Calculated properties

Q: What does PBEsol give for Ag8Sn3 in C2/m?
A: The bulk elastic modulus is 96 GPa.

Q: What does r²SCAN+D3(BJ)-ATM give for Ba5InAl5 in P-6m2?
A: The DOS near E_F (about ±0.4 eV) is 0.614 states/eV per atom.

Task: estimate the PBEsol result for the (100) facet of BaMg2Si2 in I4/mmm (13.8 Å thick).
Answer: work function φ 3.22 eV

Task: estimate the r²SCAN+rVV10 result for a neutral tellurium-site vacancy (site 3 of 3) in W2Mo2S5Te3 in P3m1 (48-atom supercell).
Answer: average outward breathing displacement of the defect's nearest neighbours -0.072 Å and largest displacement magnitude among host-lattice atoms 0.086 Å

Q: What does HSE06 give for EuAu2Ge2 in I4/mmm?
A: The total magnetic moment per atom is 1.40 μB/atom.

Task: estimate the PBEsol+SOC result for Mg4NiO5 in C2/m.
Answer: total magnetic moment per atom 0.20 μB/atom

Task: estimate the r2SCAN result for a neutral silicon-site vacancy (site 1 of 5) in Si5Ge3Sn2 in Imm2 (30-atom supercell).
Answer: calculated energy separation between the highest filled and lowest empty states 0.000 eV

Q: What does HSE06 give for the (001) facet of Cu2HfS2Se in C2/m (13.3 Å thick)?
A: The γ_surf is 0.33 J/m².